Simulation summary

AuNiSn (F4̄3m, cubic) by DFT-r2SCAN → DOS near EF (about ±0.2 eV) 0.663 states/eV per atom, average Fermi velocity 6.742 10⁵ m/s
La3YLu2O9 (P3m1) by DFT-r2SCAN → V/N 14.7 Å³/atom
F₁₂Mn₃Na₄Zn (Im3̄m, cubic) by PBE+U → ΔEf -2.84 eV atom⁻¹
Al₃Mn (P4₂/mnm, tetragonal) by DFT-r2SCAN → DOS near EF (about ±0.4 eV) 0.197 states/eV per atom, spin polarization near the Fermi level 34.68 %, largest atomic spin magnetic moment 1.146 μ_B
Cd₃S₆Te₂Zn₅ (P3m1, trigonal) by DFT-HSE06 → unit-cell parameter a 4.087 Å, unit-cell parameter c 26.76 Å, theoretical density 4.768 g/cm3, average nearest-neighbor distance 2.432 Å, min. Te–1NN distance 2.584 Å, distance from Te to its farthest first-shell neighbor 2.815 Å
digallium pentatelluride (I4/m, tetragonal), ε_[100] = +3%, uniaxial by mBJ (remark: doubtful) → directional harmonic mean hole mass ⟨1/mh*⟩⁻¹ 0.531 m0
GdMnRuSi₂ (I4̄m2, tetragonal) by PET-OMat-S (machine-learned potential) → wavenumber of the lowest-lying optical phonon at the Brillouin zone centre (negative if imaginary) 130.4 cm-1
WPd3Cu2 (P4/mmm) by DFT-r2SCAN → V/N 13.8 Å³/atom
HgMnNi₆ (P4/mmm, tetragonal) by DFT-r2SCAN → V/N 12.1 Å³/atom
Al₄GaSb₅ (I4̄, tetragonal) by DFT-r2SCAN → compression modulus 55 GPa
GePb₃Se₄ (R3̄m, rhombohedral) by PET-OMAD-S (machine-learned potential) → compression modulus 51 GPa
chalcopyrite zinc silicon phosphide (I4̄2d, tetragonal), -1.6% equibiaxial strain in (110) by GW (G0W0 from r2SCAN) → computed electronic band gap 1.87 eV [experimental value: unstrained ZnSiP2 (chalcopyrite, I-42d): band gap = 2.07 eV (298 K, pseudodirect, possibly indirect)]